First-principles data

Mg3I5Cl [P31m] / PET-OMAD-S+D3(BJ) (machine-learned potential) / incompressibility: 21 GPa
gamma-TiCu(001), thickness t = 5.9 Å / DFT (PBE) / γ_surf: 2.68 J/m^2
TiSnS4 [C2/m], 2D slab, 2L / PBE+D3(BJ) (remark: doubtful) / density of states within about 0.2 eV of the Fermi energy: 0.135 states/eV per atom
V2MnGaO6 [R3] / PBE+U / density of states within about 0.4 eV of the Fermi energy: 0.260 states/eV per atom / spin polarization near the Fermi level: 100 % / maximum local spin moment: 4.232 μB